Calculated properties

crystal; symmetry; theory; computed E_g [eV]
AgTeO3; P21/m, No. 11; GGA-PBEsol; 1.22